Calculations on the (11-20) surface of KCaCO3F [P-6m2] (12.9 Å film) with GGA-PBE yield a surface energy per unit area of 0.42 J/m^2.

With optB88-vdW, we obtain for the (010) surface of Al₄GaAs₅ [Cm] (slab thickness = 4.0 Å) (remark: doubtful: it includes the strain energy of another functional's geometry) a surface energy per unit area of 0.71 J/m^2.

With GGA-PBE, we obtain for the (100) surface of Pd₃Pt₂ [C2/m] (slab thickness = 12.1 Å) a surface energy per unit area of 1.55 J/m^2.

With GGA-PBE, we obtain for the (100) surface of Hf3Ti2N5 [C2/m] (9.1 Å film) a surface energy per unit area of 2.44 J/m^2.

Calculations on the (112̄0) surface of Ga₃As₂Sb [P3m1] (slab thickness = 8.4 Å) with PET-MAD-S 1.6+D3(BJ) (machine-learned potential) yield a surface energy per unit area of 0.73 J/m^2.

With MACE-MPA-0 (machine-learned potential), we obtain for the (112̄0) surface of Ca₂N [R3̄m] (slab thickness = 3.6 Å) a surface energy per unit area of 0.53 J/m^2.

With GGA-PBEsol, we obtain for the (001) surface of alpha-cristobalite GeO2 [P41212] (11.0 Å film) (remark: doubtful: it includes the strain energy of another functional's geometry) a surface energy per unit area of 1.53 J/m^2.

With GGA-PBE, we obtain for the (100) surface of Zn₃Hg₂MgO₆ [C2] (slab thickness = 15.2 Å) (remark: doubtful: it includes the strain energy of another functional's geometry) a surface energy per unit area of 0.60 J/m^2.

With SevenNet-0 (machine-learned potential), we obtain for the (110) surface of PdCoFe₂ [P4/mmm] (slab thickness = 3.9 Å) a surface energy per unit area of 1.43 J/m^2.

With vdW-DF2, we obtain for the (112̄0) surface of AlGaInN₃ [P3m1] (slab thickness = 8.1 Å) (remark: doubtful: it includes the strain energy of another functional's geometry) a surface energy per unit area of 1.45 J/m^2.

Calculations on the (110) surface of B2 RuAl [Pm-3m] (6.3 Å film) with SevenNet-0 (machine-learned potential) yield a surface energy per unit area of 2.41 J/m^2.

With ADP (force field), we obtain for the (0001) surface of hcp Ni [P63/mmc] (4.0 Å film) a surface energy per unit area of 1.86 J/m^2. Experiment gives Ni (Fm-3m) a mean surface energy of 2.28 J/m² (solid-vapor surface).

With RPBE, we obtain for the (100) surface of D022 Al₃Ta (slab thickness = 11.5 Å) (remark: doubtful: it includes the strain energy of another functional's geometry) a surface energy per unit area of 1.94 J/m^2.

With WC, we obtain for the (100) surface of MoW₂Si₆ [Fmmm] (slab thickness = 6.8 Å) (remark: doubtful: it includes the strain energy of another functional's geometry) a surface energy per unit area of 2.56 J/m^2.

Calculations on the (001) surface of AgSr₂O₄ [I4/mmm] (slab thickness = 12.5 Å) with GGA-PBE (remark: doubtful) yield a surface energy per unit area of 0.65 J/m^2.

With LDA, we obtain for the (001) surface of orthorhombic NiGe [Pnma] (8.6 Å film) (remark: doubtful: it includes the strain energy of another functional's geometry) a surface energy per unit area of 1.78 J/m^2.

With r²SCAN, we obtain for the (010) surface of SnGeTe₂ [Cm] (slab thickness = 8.6 Å) (remark: doubtful: it includes the strain energy of another functional's geometry) a surface energy per unit area of 0.20 J/m^2.

With GGA-PBE, we obtain for the (100) surface of TiSiO₄ [Pmn2₁] (slab thickness = 8.5 Å) a surface energy per unit area of 1.22 J/m^2.

Calculations on the (010) surface of Zr₂SiGe [P2₁/m] (slab thickness = 7.7 Å) with PET-OMAD-S (machine-learned potential) yield a surface energy per unit area of 1.82 J/m^2.

With GGA-PBE, we obtain for the (0001) surface of W4Cr [R-3m] (9.0 Å film) a surface energy per unit area of 3.72 J/m^2.

Calculations on the (001) surface of r-Al₂Ti (slab thickness = 18.1 Å) with GGA-PBE (remark: doubtful: it includes the strain energy of another functional's geometry) yield a surface energy per unit area of 1.67 J/m^2.

Calculations on the (100) surface of Fe₆Mn [C2/m] (slab thickness = 4.4 Å) with BLYP (remark: doubtful: it includes the strain energy of another functional's geometry) yield a surface energy per unit area of 2.16 J/m^2.

With GGA-PBE, we obtain for the (010) surface of InGa₃N₄ [Cm] (slab thickness = 8.3 Å) a surface energy per unit area of 1.39 J/m^2.

With PBE+D3, we obtain for the (010) surface of SnGeO₄ [Cmmm] (slab thickness = 10.0 Å) a surface energy per unit area of 1.27 J/m^2.

Calculations on the (010) surface of Cu2GeSe3 [Cc] (6.0 Å film) with PBEsol+D3(BJ) (remark: doubtful: it includes the strain energy of another functional's geometry) yield a surface energy per unit area of 0.70 J/m^2.

Calculations on the (100) surface of Cd₄MgSe₅ [I4̄m2] (slab thickness = 8.6 Å) with PBE+D3(BJ) (remark: doubtful: it includes the strain energy of another functional's geometry) yield a surface energy per unit area of 0.54 J/m^2.

With SevenNet-l3i5 (machine-learned potential), we obtain for the (010) surface of Mo₄Ta [Fmmm] (slab thickness = 6.8 Å) a surface energy per unit area of 2.28 J/m^2.

With GGA-PBEsol, we obtain for the (010) surface of SnCuAg₂ [P2₁/m] (slab thickness = 6.8 Å) a surface energy per unit area of 0.86 J/m^2.

Calculations on the (010) surface of Ge₂SeTe [Cm] (slab thickness = 6.1 Å) with CHGNet 0.3.0 (machine-learned potential) yield a surface energy per unit area of 0.18 J/m^2.

With r2SCAN+rVV10, we obtain for the (110) surface of zincblende ScN (slab thickness = 5.1 Å) a surface energy per unit area of 1.90 J/m^2.

With GGA-PBE, we obtain for the (001) surface of rocksalt CsI (slab thickness = 11.7 Å) a surface energy per unit area of 0.10 J/m^2.

Calculations on the (11-20) surface of In2PSb [P3m1] (4.4 Å film) with PET-OMat-S (machine-learned potential) yield a surface energy per unit area of 0.29 J/m^2.